Simulation summary

formula  space group  system  theory  ε⊥ (normal to the (001) plane) [%]
TaTe4  P4/mcc  -2.4% biaxial strain in the (001) plane  DFT-PBEsol  0.584
HfNi2Si2  #139  (001)-plane biaxial strain: +1.6%  DFT-PBE  -1.639
beta-tin silicon  -  (001)-plane biaxial strain: -1%  DFT-PBEsol  0.614
Sr2RuNbO6  I4/m  -0.75% biaxial strain in the (001) plane  DFT-PBEsol  0.539
Hg2ZnTe3  #5  (001)-plane biaxial strain: -1%  DFT-PBE  0.690
HP3-silicon disulfide  -  (001)-plane biaxial strain: +1.6%  DFT-PBE  -1.524
zircon-type calcium chromate  -  (001)-plane biaxial strain: +0.75%  DFT-PBE  -0.375
ordered Cd0.5Hg0.5O  #123  (001)-plane biaxial strain: +2.4%  DFT-PBE  -2.970
scheelite-type yttrium chromate(V)  -  (001)-plane biaxial strain: +2%  DFT-PBE  -1.874
ordered Hf0.25Zr0.25Ti0.5O2  #82  (001)-plane biaxial strain: +1.2%  DFT-PBE  -0.902
tetragonal STO  -  (001)-plane biaxial strain: -3.6%  DFT-PBE  2.966
BaSrNb2O6  P4/mmm  -1.5% biaxial strain in the (001) plane  DFT-PBEsol  1.026
LiInO2 (lithium indium oxide)  #141  (001)-plane biaxial strain: +2.4%  DFT-PBEsol  -3.255
ordered Cs0.5Rb0.5CuHfN2  #121  (001)-plane biaxial strain: +0.5%  DFT-PBE  -0.217
SrVBi2  I4/mmm  -1% biaxial strain in the (001) plane  DFT-PBEsol  1.133
Li6ZnO4  #137  (001)-plane biaxial strain: +1.5%  DFT-PBE  -0.747
defect chalcopyrite zinc gallium selenide  -  (001)-plane biaxial strain: +3%  DFT-PBE  -2.871
Mn3Co6Ga2Si  #139  (001)-plane biaxial strain: -1%  DFT-PBEsol  1.311
ordered Hf0.5Zr0.5NbO4  #115  (001)-plane biaxial strain: +1%  DFT-PBE  -0.472
GaVS2Se2  #115  (001)-plane biaxial strain: -1.5%  PBE+D3(BJ)  1.027
Sn2P  #141  (001)-plane biaxial strain: +0.75%  DFT-PBEsol  -0.502
Mo3P (trimolybdenum phosphide)  #121  (001)-plane biaxial strain: +0.5%  DFT-PBE  -0.436
ZrNi4As2  #136  (001)-plane biaxial strain: +1%  DFT-PBEsol  -1.017
chalcopyrite copper indium sulfide  -  (001)-plane biaxial strain: +1%  DFT-PBE  -1.288
MgAl2S2Se2  #109  (001)-plane biaxial strain: +2.4%  DFT-PBEsol  -3.262
CaPd2As2  #139  (001)-plane biaxial strain: -4.5%  DFT-r2SCAN  5.420
NaYBi  #139  (001)-plane biaxial strain: -4.5%  DFT-PBE  1.845
NaSmS2  #123  (001)-plane biaxial strain: -0.8%  DFT-PBE  0.193
ThGe2 (thorium digermanide)  #141  (001)-plane biaxial strain: -1.5%  DFT-r2SCAN  1.860
stannite-type Cu2HgGeS4  -  (001)-plane biaxial strain: +1.5%  DFT-r2SCAN  -2.006
tetragonal hafnia  -  (001)-plane biaxial strain: -3.6%  DFT-PBEsol  1.992
W6RhPt  P4/mmm  +1% biaxial strain in the (001) plane  DFT-r2SCAN  -1.444